Q: What does r2SCAN+rVV10 give for tetragonal intermetallic Cu₈Ga [I4/mmm]?
A: The density of states within about 0.2 eV of the Fermi energy is 0.312 states/eV per atom.